| crystal | symmetry | case | method | remark | result |
|---|---|---|---|---|---|
| Hf1 O2 | Pca2_1, orthorhombic | Ti_Hf center, net charge -2, spin quantum number 1, approx. C1 local symmetry | r2SCAN on HSE06 geometries | the electron may be partly the host's own | summed spin population Σρ(Hf) 0.16 electrons; summed spin population Σρ(O) 0.27 electrons; summed spin population Σρ(Ti) 1.58 electrons |
| Hf1 O4 Zr1 | Pc, monoclinic | S_O center, ferroelectric orthorhombic phase with alternating (001) planes of Hf and Zr, q = +3, S = 1/2, at the O site neighboring 2 Hf and 1 Zr at 2.11 Å on average, near-C1 symmetry | r2SCAN on HSE06 geometries | this charge is never the stable one | summed spin population Σρ(Hf) 0.09 electrons; summed spin population Σρ(O) 0.47 electrons; summed spin population Σρ(S) 0.43 electrons; summed spin population Σρ(Zr) 0.02 electrons |